Computed values

Compound & Space group & Case & Method & Remark & Result \\
\hline
amorphous InGaZnO4 with 6.9 OH per nm² & - & Mo atom (in F4Mo; bonded to 4 F, and to 2 O of the surface) of the adsorbed product of the step O-H* + O-MoF5* → (O)2MoF4* + HF (earlier: MoF6 binds at O-H and loses F as HF), coverage 0.86 per nm² & r2SCAN on r2SCAN+rVV10 geometries & one small patch, and a learned potential made the glass; the surface is metastable, as it has a lower form; the product may have lower forms & Q$_{Bader}$ of Mo (ground state) 2.96 e \\
bare monoclinic HfO2(001) & - & Mo atom (bonded to 6 C) of intact adsorbed Mo(CO)6, coverage 0.95 per nm² & r2SCAN on r2SCAN+rVV10 geometries & the surface is metastable, as it has a lower form; a bond of the surface opens & Q$_{Bader}$ of Mo (ground state) 1.42 e; Bader charge on Mo in the core-hole state, including the charge of the hole 1.12 e; ΔN$_{Bader}$ of the adsorbate (core-hole state minus ground state, overestimates charge transfer) 0.17 \\
Mo(110) (clean surface) & - & surface Mo atom (bonded to 10 Mo, and to F of the adsorbate; 0.1 Å above the adsorbate-free surface's top heavy atom) beside intact adsorbed SiMe3F, adsorbed at an areal density of 0.89/nm² & r2SCAN on r2SCAN+rVV10 geometries & at best metastable, as a reacted form is lower & Q$_{Bader}$ of Mo (ground state) 0.14 e; Bader charge on Mo in the core-hole state, including the charge of the hole -0.28 e \\
IrO$_{2}$ & P4$_{2}$/mnm & molybdenum interstitial & r²SCAN & - & q$_{Bader}$(Mo) 1.94 e; magnetic moment on the Mo atom 0.78 μ_B; defect relaxation volume 12.9 Å3; d$_{min}$(Mo-O) 2.02 angstrom; d$_{min}$(Mo-Ir) 2.48 angstrom \\
Rh(111) (clean surface) & - & Mo atom (bonded to O and 4 Cl, and to Rh of the surface) of intact adsorbed MoOCl4, adsorbed at an areal density of 1.01/nm² & r2SCAN on r2SCAN+rVV10 geometries & at best metastable, as a reacted form is lower & Q$_{Bader}$ of Mo (ground state) 1.92 e; Bader charge on Mo in the core-hole state, including the charge of the hole 1.56 e; ΔN$_{Bader}$ of the adsorbate (core-hole state minus ground state, overestimates charge transfer) 1.07 \\
Mo(110)/m-HfO$_{2}$(010)/Mo(110) MIM stack & - & Mo atom (bonded to 1 O at 2.23 Å and 10 Mo at 2.65 to 3.26 Å; 3.1 Å from the defect's centre; in the electrode's outer plane) at H on O's site (1.8 Å into the monoclinic HfO2(010) from the electrode's outer plane) in a stack & r²SCAN & one small model of the interface; atoms move off their sites & topological (Bader) charge of Mo in the ground state 0.04 e \\
TiAlN$_{2}$ & I4$_{1}$/amd & added Mo atom, ordered alloy, substitutional on the Al sublattice via kick-out of the host Al & r²SCAN & - & q$_{Bader}$(Mo) 1.27 e; magnetic moment on the Mo atom 0 μ_B; defect relaxation volume 23.7 Å3; d$_{min}$(Mo-N) 2.11 angstrom; d$_{min}$(Mo-Ti) 2.54 angstrom \\
VN & P-6m2 & molybdenum diffusion by exchange with a vacancy, substituting for V, as a complex with a vacant V site & r²SCAN & - & Bader atomic charge of molybdenum in the transition-state configuration 1.44 e; magnetic moment of Mo at the transition state 0.2 μ_B; defect relaxation volume in the saddle-point configuration 4.8 Å3; shortest Mo-N interatomic distance at the saddle point 1.88 angstrom \\
molybdenite (MoS$_{2}$) & P6$_{3}$/mmc & selenium incorporated on the sulfur sublattice next to fluorine incorporated on the sulfur sublattice, 2H phase, at the experimental lattice parameters, q = +1 & r²SCAN & - & Bader charge on a single Mo atom at 3.6 Å from the defect centre, the higher of 2 distinct values there 1.32 e; q$_{Bader}$(S) averaged over 4 atoms 4.1 Å from the defect center -0.61 e; q$_{Bader}$(S) averaged over 2 atoms 4.2 Å from the defect center -0.62 e; Bader charge of one S atom 4.7 Å from the defect center -0.62 e; Bader charge of one S atom 4.8 Å from the defect center -0.62 e; q$_{Bader}$(S) averaged over 2 atoms 5.2 Å from the defect center -0.60 e \\